PtPd5Ge3 (Amm2) by MACE-MPA-0 (machine-learned potential) → polycrystalline shear modulus in the Voigt-Reuss-Hill approximation 43.12 GPa, Hill-averaged Young's modulus 118.7 GPa
Ga3In2Al3N8 (P-4) by MACE-MPA-0 (machine-learned potential) → polycrystalline shear modulus in the Voigt-Reuss-Hill approximation 92.90 GPa, Hill-averaged Young's modulus 236.0 GPa, elastic modulus C11 241.4 GPa, elastic modulus C12 135.1 GPa, elastic modulus C13 135.6 GPa, elastic modulus C33 245.2 GPa
GaInAlScO6 (R3) by GGA-PBEsol → polycrystalline shear modulus in the Voigt-Reuss-Hill approximation 89.74 GPa, Hill-averaged Young's modulus 234.0 GPa, elastic modulus C11 345.4 GPa, elastic modulus C12 160.7 GPa, elastic modulus C13 120.7 GPa, elastic modulus C33 302.9 GPa
AlInO3 (R3c) by MACE-MPA-0 (machine-learned potential) → polycrystalline shear modulus in the Voigt-Reuss-Hill approximation 91.25 GPa, Hill-averaged Young's modulus 231.6 GPa, elastic modulus C11 344.3 GPa, elastic modulus C12 148.2 GPa, elastic modulus C13 84.70 GPa, elastic modulus C33 231.5 GPa
SnGe2O6 (C2) by rigid-ion Morse (force field) → polycrystalline shear modulus in the Voigt-Reuss-Hill approximation 13.26 GPa, Hill-averaged Young's modulus 25.59 GPa, maximum phonon frequency at Γ (simulation cell) 1013 cm-1, Poisson's ratio from the Hill-averaged bulk and shear moduli -0.035, longitudinal wave velocity of the polycrystalline aggregate 2.655 km s⁻¹, S-wave velocity of the polycrystalline material 1.909 km s⁻¹
SiGe3C2O2S2 (P1) by MACE-MPA-0 (machine-learned potential) → polycrystalline shear modulus in the Voigt-Reuss-Hill approximation 31.22 GPa, Hill-averaged Young's modulus 75.60 GPa, maximum phonon frequency at Γ (simulation cell) 803.6 cm-1, excess enthalpy over a mechanical mixture of Cc Ge2COS and Cc Si2COS -1.684 meV per atom, Poisson's ratio from the Hill-averaged bulk and shear moduli 0.211, longitudinal wave velocity of the polycrystalline aggregate 4.926 km s⁻¹
TiZnO3 (C2/m) by rigid-ion Morse (force field) → polycrystalline shear modulus in the Voigt-Reuss-Hill approximation 80.98 GPa, Hill-averaged Young's modulus 205.9 GPa, maximum phonon frequency at Γ (simulation cell) 836.7 cm-1
CdGa2O4 (R3m) by MACE-MPA-0 (machine-learned potential) → polycrystalline shear modulus in the Voigt-Reuss-Hill approximation 37.16 GPa, Hill-averaged Young's modulus 100.9 GPa, elastic modulus C11 203.7 GPa, elastic modulus C12 102.6 GPa, elastic modulus C13 64.97 GPa, elastic modulus C33 191.3 GPa
WO3 (Cmcm) by r2SCAN meta-GGA → polycrystalline shear modulus in the Voigt-Reuss-Hill approximation 69.17 GPa, Hill-averaged Young's modulus 181.2 GPa, Poisson's ratio from the Hill-averaged bulk and shear moduli 0.310, longitudinal wave velocity of the polycrystalline aggregate 6.037 km s⁻¹, S-wave velocity of the polycrystalline material 3.169 km s⁻¹, Debye temperature from elastic wave velocities 438.1 K; vs experimental value: WO3 (phase not stated): Debye temperature 380 K (1 to 55 K, calorimetric, heat capacity)
AlGaSb2 (P-4m2) by PET-OMAD-S (machine-learned potential) → polycrystalline shear modulus in the Voigt-Reuss-Hill approximation 27.87 GPa, Hill-averaged Young's modulus 70.01 GPa, excess enthalpy over a mechanical mixture of F-43m GaSb and F-43m AlSb 3.818 meV per atom, Poisson's ratio from the Hill-averaged bulk and shear moduli 0.256, longitudinal wave velocity of the polycrystalline aggregate 4.165 km s⁻¹, S-wave velocity of the polycrystalline material 2.385 km s⁻¹
SnSi (F-43m) by PET-MAD-S 1.6 (machine-learned potential) → polycrystalline shear modulus in the Voigt-Reuss-Hill approximation 27.43 GPa, Hill-averaged Young's modulus 71.10 GPa, enthalpy of mixing ΔH_mix with respect to pure Fd-3m silicon and Fd-3m tin 160.7 meV per atom, Poisson's ratio from the Hill-averaged bulk and shear moduli 0.296, longitudinal wave velocity of the polycrystalline aggregate 4.613 km s⁻¹, S-wave velocity of the polycrystalline material 2.483 km s⁻¹
PdPtTe2 (R3m) by PET-OMAD-S (machine-learned potential) → polycrystalline shear modulus in the Voigt-Reuss-Hill approximation 14.04 GPa, Hill-averaged Young's modulus 39.59 GPa, elastic modulus C11 103.7 GPa, elastic modulus C12 86.48 GPa, elastic modulus C13 56.08 GPa, elastic modulus C33 77.99 GPa
AlAs by GGA-PBE → polycrystalline shear modulus in the Voigt-Reuss-Hill approximation 39.86 GPa, Hill-averaged Young's modulus 99.90 GPa, elastic modulus C11 104.0 GPa, elastic modulus C12 49.11 GPa, elastic modulus C44 51.21 GPa, Poisson's ratio from the Hill-averaged bulk and shear moduli 0.253; vs experimental value: shear modulus 44 GPa, Young's modulus 116 GPa, C11 119.9 GPa (zincblende), C12 57 GPa (zincblende, 298 K), C44 57 GPa (zincblende, 298 K), Poisson's ratio 0.3 (zincblende)
Al12MoWZr2 (Pmmm) by EAM (force field) (remark: doubtful: it relaxed to a cell whose proportions differ from the given one's by over 8%) → polycrystalline shear modulus in the Voigt-Reuss-Hill approximation 12.95 GPa, Hill-averaged Young's modulus 36.90 GPa, maximum phonon frequency at Γ (simulation cell) 270.3 cm-1, Poisson's ratio from the Hill-averaged bulk and shear moduli 0.424, longitudinal wave velocity of the polycrystalline aggregate 4.603 km s⁻¹, S-wave velocity of the polycrystalline material 1.668 km s⁻¹
SiGe3N4O2 (P1) by GGA-PBEsol → polycrystalline shear modulus in the Voigt-Reuss-Hill approximation 67.01 GPa, Hill-averaged Young's modulus 160.3 GPa, maximum phonon frequency at Γ (simulation cell) 974.1 cm-1, excess enthalpy over a mechanical mixture of Cmc21 Si2N2O and Cmc21 Ge2N2O 1.609 meV per atom, Poisson's ratio from the Hill-averaged bulk and shear moduli 0.196, longitudinal wave velocity of the polycrystalline aggregate 6.531 km s⁻¹
SiGeCO2 (C2221) by MACE-MPA-0+D3(BJ) (machine-learned potential) → polycrystalline shear modulus in the Voigt-Reuss-Hill approximation 31.46 GPa, Hill-averaged Young's modulus 81.19 GPa, maximum phonon frequency at Γ (simulation cell) 741.0 cm-1, excess enthalpy over a mechanical mixture of I-4m2 Ge2CO2 and I-4m2 Si2CO2 -25.69 meV per atom, Poisson's ratio from the Hill-averaged bulk and shear moduli 0.290
V2CdZnO7 (C2) by GGA-PBEsol → polycrystalline shear modulus in the Voigt-Reuss-Hill approximation 23.94 GPa, Hill-averaged Young's modulus 66.63 GPa, maximum phonon frequency at Γ (simulation cell) 902.9 cm-1, Poisson's ratio from the Hill-averaged bulk and shear moduli 0.391, longitudinal wave velocity of the polycrystalline aggregate 5.421 km s⁻¹, S-wave velocity of the polycrystalline material 2.290 km s⁻¹
SnC2Si5 (Amm2) by GFN1-xTB (tight binding) → polycrystalline shear modulus in the Voigt-Reuss-Hill approximation 37.83 GPa, Hill-averaged Young's modulus 102.2 GPa, maximum phonon frequency at Γ (simulation cell) 660.0 cm-1, Poisson's ratio from the Hill-averaged bulk and shear moduli 0.351, longitudinal wave velocity of the polycrystalline aggregate 6.819 km s⁻¹, S-wave velocity of the polycrystalline material 3.263 km s⁻¹
GaAl3Sb2As2 (Fmm2) by PET-OMat-S (machine-learned potential) → polycrystalline shear modulus in the Voigt-Reuss-Hill approximation 32.63 GPa, Hill-averaged Young's modulus 81.84 GPa, maximum phonon frequency at Γ (simulation cell) 336.3 cm-1, excess enthalpy over a mechanical mixture of P-4m2 Al2SbAs and P-4m2 Ga2SbAs 1.185 meV per atom, Poisson's ratio from the Hill-averaged bulk and shear moduli 0.254, HV (empirical estimate) 4.927 GPa
ilmenite-type LiTaO3 (R-3) by GGA-PBEsol → polycrystalline shear modulus in the Voigt-Reuss-Hill approximation 37.94 GPa, Hill-averaged Young's modulus 99.80 GPa, elastic modulus C11 230.8 GPa, elastic modulus C12 113.2 GPa, elastic modulus C13 20.16 GPa, elastic modulus C33 122.0 GPa; vs experimental value: LiTaO3 (R3c): Young's modulus 200 GPa (approximate value); LiTaO3 (trigonal, R3c): shear modulus 92.02 GPa (298 K, Hill average of single-crystal elastic constants)
SnHf2SiO8 (P-1) by SevenNet-l3i5 (machine-learned potential) → polycrystalline shear modulus in the Voigt-Reuss-Hill approximation 103.2 GPa, Hill-averaged Young's modulus 265.5 GPa, maximum phonon frequency at Γ (simulation cell) 787.1 cm-1, excess enthalpy over a mechanical mixture of C2/m SnSi3O8 and C2/m SnHf3O8 57.76 meV per atom, Poisson's ratio from the Hill-averaged bulk and shear moduli 0.286, longitudinal wave velocity of the polycrystalline aggregate 6.697 km s⁻¹
CdZn4MgO6 (P3m1) by MACE-MPA-0 (machine-learned potential) → polycrystalline shear modulus in the Voigt-Reuss-Hill approximation 33.34 GPa, Hill-averaged Young's modulus 91.25 GPa, elastic modulus C11 161.9 GPa, elastic modulus C12 93.00 GPa, elastic modulus C13 86.89 GPa, elastic modulus C33 185.1 GPa
Al4In2P3As3 (Cm) by PET-OMat-S (machine-learned potential) → polycrystalline shear modulus in the Voigt-Reuss-Hill approximation 37.39 GPa, Hill-averaged Young's modulus 94.50 GPa, Poisson's ratio from the Hill-averaged bulk and shear moduli 0.264, HV (empirical estimate) 5.646 GPa
BiPbRh (Ima2) by PET-OMAD-S (machine-learned potential) → polycrystalline shear modulus in the Voigt-Reuss-Hill approximation 27.12 GPa, Hill-averaged Young's modulus 74.08 GPa
β-Sn3N4 (P63/m) by GGA-PBE (remark: doubtful) → polycrystalline shear modulus in the Voigt-Reuss-Hill approximation 33.24 GPa, Hill-averaged Young's modulus 90.21 GPa, elastic modulus C11 137.6 GPa, elastic modulus C12 94.96 GPa, elastic modulus C13 62.81 GPa, elastic modulus C33 239.4 GPa; vs experimental value: Sn3N4 (γ, spinel, Fd-3m): shear modulus 64 GPa (nanoindentation)
zinc-blende SiGe (F-43m) by revPBE → polycrystalline shear modulus in the Voigt-Reuss-Hill approximation 57.92 GPa, Hill-averaged Young's modulus 138.1 GPa, elastic modulus C11 132.4 GPa, elastic modulus C12 45.84 GPa, elastic modulus C44 70.38 GPa, Poisson's ratio from the Hill-averaged bulk and shear moduli 0.192
NiPtGeSi (Pmc21) by MACE-MPA-0 (machine-learned potential) → polycrystalline shear modulus in the Voigt-Reuss-Hill approximation 63.34 GPa, Hill-averaged Young's modulus 166.6 GPa, Poisson's ratio from the Hill-averaged bulk and shear moduli 0.316, longitudinal wave velocity of the polycrystalline aggregate 4.802 km s⁻¹, S-wave velocity of the polycrystalline material 2.493 km s⁻¹, Debye temperature from elastic wave velocities 341.1 K
In3PAsSb (Imm2) by SevenNet-0 (machine-learned potential) → polycrystalline shear modulus in the Voigt-Reuss-Hill approximation 14.84 GPa, Hill-averaged Young's modulus 39.88 GPa, Poisson's ratio from the Hill-averaged bulk and shear moduli 0.344, HV (empirical estimate) 2.241 GPa, longitudinal wave velocity of the polycrystalline aggregate 3.470 km s⁻¹, S-wave velocity of the polycrystalline material 1.693 km s⁻¹
GaAl2TiO6 (R3) by SevenNet-l3i5 (machine-learned potential) → polycrystalline shear modulus in the Voigt-Reuss-Hill approximation 91.29 GPa, Hill-averaged Young's modulus 240.3 GPa, elastic modulus C11 369.6 GPa, elastic modulus C12 180.0 GPa, elastic modulus C13 133.7 GPa, elastic modulus C33 337.2 GPa
Co4CdMgO8 (F-43m) by PET-OMat-S (machine-learned potential) → polycrystalline shear modulus in the Voigt-Reuss-Hill approximation 57.97 GPa, Hill-averaged Young's modulus 157.5 GPa, maximum phonon frequency at Γ (simulation cell) 740.6 cm-1, excess enthalpy over a mechanical mixture of Fd-3m CdCo2O4 and Fd-3m MgCo2O4 14.16 meV per atom
ZnHg4Te5 (Imm2) by PET-OMat-S+D3(BJ) (machine-learned potential) → polycrystalline shear modulus in the Voigt-Reuss-Hill approximation 14.11 GPa, Hill-averaged Young's modulus 37.89 GPa, Poisson's ratio from the Hill-averaged bulk and shear moduli 0.343, longitudinal wave velocity of the polycrystalline aggregate 2.819 km s⁻¹, S-wave velocity of the polycrystalline material 1.378 km s⁻¹, Debye temperature from elastic wave velocities 142.7 K
Hf3S4Se2 (C2/m) by PET-OMat-S+D3(BJ) (machine-learned potential) → polycrystalline shear modulus in the Voigt-Reuss-Hill approximation 27.85 GPa, Hill-averaged Young's modulus 67.69 GPa